Calculated properties

transition-state theory on r2SCAN+rVV10 gives the reaction O-H* + Mo(cht)(CO)3 → O-Mo(CO)3(cht·H)* (Mo(cht)(CO)3 = tricarbonyl(cycloheptatriene)molybdenum) at a full inhibitor layer of acetic acid (bound by AcOH + OH* → C2H3O2* + H2O; 3.4 per nm²), less one molecule per cell, on a-SiO2 with a surface OH coverage of 4.1 per nm² (at a gas pressure of 10 Pa, in a 1.45 nm² simulation cell) (remark: not checked against measurements; one patch of a glass that a learned potential made; the slab has a lower form; with estimated vibrations) an Arrhenius activation energy referenced to the adsorbed state at 250 °C of 1.04 eV, a base-10 logarithm of the Arrhenius A factor for reaction from the adsorbed precursor state in s⁻¹ at 250 °C of 11.6, a base-10 logarithm of the unimolecular rate constant from the adsorbed state in s⁻¹ at 250 °C of 1.6, a base-10 logarithm of the reverse rate coefficient in s⁻¹ at 250 °C of 5.6 and a log₁₀ of the forward reaction rate per surface site (s⁻¹) at 250 °C, back reaction ignored of -5.8.